With RPBE//r2SCAN+rVV10, we obtain for the reaction H2S(g) → SH* + H* (dissociative adsorption) at facing atoms of two dimer rows (bare Si and bare Si) on clean silicon (001) surface with a 2×1 reconstruction (periodic surface cell, 2.36 nm²) (remark: r2SCAN+rVV10 missed its lab check on barriers; a state with two lone dangling bonds may have a lower, spin-polarized form) an activation barrier (from the adsorbed state) of 0.23 eV, a transition-state energy (relative to the separated reactants) of -0.27 eV and a reverse barrier of 1.38 eV.

Calculations on the reaction N-H* + LaCp3 → N-La(C5H5)2* + CpH (first ligand exchange) on β-Si3N4(0001) slab with 6.0 NH2 and 6.0 NH surface sites per nm² (slab area 1.50 nm² per cell) with HSE06-D3(BJ)//r2SCAN+rVV10 with a ωB97M-V cluster correction (remark: r2SCAN+rVV10 missed its lab check on barriers) yield an activation barrier (from the adsorbed state) of 1.76 eV, a transition-state energy (relative to the separated reactants) of 0.43 eV, a reverse barrier (from the adsorbed products) of 0.43 eV and an overall barrier (largest rise from any state to a later one, desorption included) of 1.86 eV.

With RPBE//r2SCAN+rVV10, we obtain for the reaction Sn-O-H* + LaCp3 → Sn-O-La(C5H5)2* + CpH (next cycle's ligand exchange; following O-H* + SnCl4 → O-SnCl3* + HCl and then O-SnCl3* + H2O → O-SnCl2(OH)* + HCl and then O-SnCl2(OH)* + H2O → O-SnCl(OH)2* + HCl and then O-SnCl(OH)2* + H2O → O-Sn(OH)3* + HCl; the grafted Sn is bonded to one O and one OH of the surface) on α-cristobalite SiO2(101) at a hydroxyl coverage of 4.9 nm⁻² (one OH per silanol Si) (slab area 1.63 nm² per cell) (remark: r2SCAN+rVV10 missed its lab check on barriers; the starting surface has a lower form) an activation barrier (from the adsorbed state) of 0.63 eV, a transition-state energy (relative to the separated reactants) of 0.82 eV and a reverse barrier (from the adsorbed products) of 0.64 eV.

With ωB97M-V//r2SCAN+rVV10, we obtain for the reaction O-H* + SiH2Cl2 → O-SiH2Cl* + HCl (first ligand exchange) on Ge(100)-(2×1), with one OH and one H on each dimer, and every OH on the same side of the row (1.28 nm² cell) (remark: r2SCAN+rVV10 missed its lab check on barriers) an activation barrier (from the adsorbed state) of 0.20 eV, a transition-state energy (relative to the separated reactants) of -0.36 eV, a reverse barrier (from the adsorbed products) of 0.45 eV and an overall barrier (largest rise from any state to a later one, desorption included) of 0.44 eV.

With r2SCAN+rVV10, we obtain for the ligand transfer O* + WOF4 → O-WOF3* + F*, which hands F to a top Zn atom (originally bonded to 3 O) on clean w-ZnO(10-10) (1.34 nm^2 surface supercell) (remark: not checked against measurements; a higher saddle may lie on the way) an activation barrier (from the adsorbed state) of 0.64 eV, a transition-state energy (relative to the separated reactants) of -1.96 eV and a reverse barrier of 0.16 eV.

Calculations on the reaction Br* + H* → HBr(g) (recombinative desorption) at two bonded surface atoms (C-Br and C-H) on otherwise H-passivated C(110) diamond surface (periodic surface cell, 1.07 nm²) with r2SCAN+rVV10 (remark: this method missed its lab check on barriers; a higher saddle may lie on the way; a lower path may exist; the products lie above the transition state; the saddle covers only part of the step; the saddle may be that of another motion; the surface rearranged as it relaxed) yield an activation barrier of 2.04 eV and an overall barrier (largest rise from any state to a later one, desorption included) of 2.51 eV.

Calculations on the etch step *Ga + *AsH + HF(g) + HF(g) → *Ga-F + *AsH-H + HF(g) (HF splitting its H-F bond over Ga and AsH, with a second HF as the proton's relay) on (2×2) GaAs(100) capped by As dimers, one H per dimer (1.28 nm^2 surface supercell) with ωB97M-V//r2SCAN+rVV10 (remark: not checked against measurements) yield an activation barrier (from the adsorbed state) of 1.14 eV, a transition-state energy (relative to the separated reactants) of 0.37 eV and a reverse barrier (from an intermediate) of 1.14 eV.

With RPBE//r2SCAN+rVV10, we obtain for the reaction N2H4 → NHNH2* + H* (dissociative adsorption) on clean InAs(110) (periodic surface cell, 1.57 nm²) (remark: r2SCAN+rVV10 missed its lab check on barriers) an activation barrier (from the adsorbed state) of 2.04 eV, a transition-state energy (relative to the separated reactants) of 1.44 eV and a reverse barrier of 0.32 eV.